DFT results

DFT-r2SCAN predicts that Sc5GaN6 (Pmmm) has an E_form of -1.8 eV atom⁻¹.
AM05 predicts that Zr2MoAu (P4/mmm) has an E_form of -0.4 eV atom⁻¹.
DFT (LDA) predicts that MgHfO3 (R3c) has an E_form of -3.6 eV atom⁻¹.
rVV10 predicts that VMoSe2Te2 (P-6m2) has an E_form of -0.4 eV atom⁻¹.
r²SCAN+D3(BJ) gives MgTaVO2F8 (Cm) an E_form of -3.2 eV atom⁻¹.
MACE-MPA-0+D3(BJ) (machine-learned potential) predicts that MgZnPt2O6 (R3) has an E_form of -1.3 eV atom⁻¹.
DFT-HSE06 predicts that TaZr2Mn (Immm) has an E_form of 0.5 eV atom⁻¹.
DFT (LDA) predicts that Mg2Sb2Se3SI2 (Cm) has an E_form of -0.9 eV atom⁻¹.
PET-MAD-S 1.6 (machine-learned potential) predicts that BaPdIn (P-6m2) has an E_form of -0.6 eV atom⁻¹.
DFT-PBEsol predicts that ScSbNi2O6 (R3) (remark: not the ground state) has an E_form of -1.7 eV atom⁻¹.
AM05 gives ScAu2AgGa2 (P-3m1) an E_form of -0.5 eV atom⁻¹.
MACE-MPA-0 (machine-learned potential) predicts that YRhAuCd (Pmmm) has an E_form of -0.5 eV atom⁻¹.
vdW-DF-cx gives LiAgIn2Se3Te (P1) an E_form of -0.5 eV atom⁻¹.
SevenNet-l3i5 (machine-learned potential) gives GaGeS (R-3m) (remark: doubtful: it includes the strain energy of another functional's geometry) an E_form of -0.4 eV atom⁻¹.
DFT-HSE06 gives NbTi3Si4 (Pmm2) (remark: doubtful: it includes the strain energy of another functional's geometry) an E_form of -0.5 eV atom⁻¹.
r²SCAN+SOC predicts that W5Cu (P4/mmm) has an E_form of 0.2 eV atom⁻¹.
WC predicts that Zr2ZnGa3 (R-3m) (remark: doubtful: it includes the strain energy of another functional's geometry) has an E_form of -0.6 eV atom⁻¹.
r²SCAN+rVV10 predicts that KNaCdS2 (P2/c) (remark: doubtful: it includes the strain energy of another functional's geometry) has an E_form of -1.0 eV atom⁻¹.
PET-MAD-S 1.6 (machine-learned potential) predicts that SrAu4Ag (F-43m) has an E_form of -0.4 eV atom⁻¹.
MS2 gives Al2PSb (I-42d) (remark: doubtful: it includes the strain energy of another functional's geometry) an E_form of -0.5 eV atom⁻¹.
BEEF-vdW gives Cu2Hg2Sc2TeS5 (P1) (remark: doubtful: it includes the strain energy of another functional's geometry) an E_form of -0.8 eV atom⁻¹.
mBEEF predicts that HfZrSn2S8 (C2/m) (remark: doubtful: it includes the strain energy of another functional's geometry) has an E_form of -1.0 eV atom⁻¹.
r²SCAN+SOC predicts that AuAg4In (P3m1) has an E_form of 0.0 eV atom⁻¹.
SevenNet-l3i5 (machine-learned potential) predicts that LaCoAs (I41md) has an E_form of -0.9 eV atom⁻¹.